crystal & symmetry & case & theory & remark & hole eff. mass (directional harmonic avg.) [m₀] \\
\hline
Na4SrTe2F2 & P4/mmm & - & rev-vdW-DF2 & - & 1.008 \\
Cs$_2$TlRhCl$_6$ & #225 & - & rSCAN & - & 3.754 \\
Ag$_2$HfTeO$_6$ & #225 & - & TASK & doubtful & 2.302 \\
Sr$_2$GeO$_2$Te$_2$ & #12 & under an applied pressure of 3 GPa & MGGAC & - & 0.406 \\